Simulation summary

crystal & symmetry & system & method & remark & result \\
\hline
RhPS & P2$_1$3 & fixed RhPSe cell & r²SCAN & - & average nearest-neighbor distance 2.257 Å; average of the 4 shortest interatomic distances from the S site 2.420 Å \\
Zn2Cd3SSe4 & Imm2 & - & PBEsol & - & lowest zone-center optical phonon frequency (negative if imaginary) 36.92 1/cm \\
NaPbCl$_3$ & Pm & - & optB86b-vdW & - & volume 33 Å3/atom \\
LiBa$_4$AgC$_2$O$_{10}$ & I-42m & - & MACE-MPA-0 (machine-learned potential) & without LO-TO splitting & highest-frequency Γ mode without LO–TO splitting 1372 1/cm \\
thortveitite-type Sc2Ge2O7 & C2/m & - & PBEsol & - & calculated minimum direct energy gap 4.399 eV \\
In5P4As & Imm2 & - & r²SCAN & - & ΔH$_f$ -0.4 eV atom⁻¹ \\
Si$_2$S$_3$O & C2 & - & PET-OMAD-S (machine-learned potential) & - & Tr(κ$_L$)/3 at 300 K 9.561 W/mK; average κ$_L$ at 300 K (isotopically pure) 9.661 W/mK \\
Sr$_4$BaS$_5$ & I4/mmm & - & PET-MAD-S 1.6 (machine-learned potential) & - & G$_{Hill}$ 33.27 GPa; VRH-averaged elastic modulus E 82.08 GPa; elastic tensor component C$_{11}$ 93.40 GPa; elastic tensor component C$_{12}$ 40.89 GPa; elastic tensor component C$_{13}$ 19.66 GPa; elastic tensor component C$_{33}$ 114.9 GPa \\